{"formula": "Cd2MgSe2Te", "sg": "No. 8", "xc": "HISS", "volume [Å³/atom]": 29.9}
{"formula": "NaLaHfO4", "sg": "P4/nmm", "xc": "r²SCAN+D3(BJ)", "volume [Å³/atom]": 14.7}
{"formula": "TlLi2Sb", "sg": "No. 225", "xc": "MACE-MPA-0 (machine-learned potential)", "volume [Å³/atom]": 22.3}
{"formula": "Pt4S2Se5Te", "sg": "No. 156", "case": "+0.5% (0001) biaxial strain", "xc": "HSE06+D3(BJ)", "remark": "doubtful: it relaxed to a cell whose proportions differ from the given one's by over 8%", "volume [Å³/atom]": 19.0}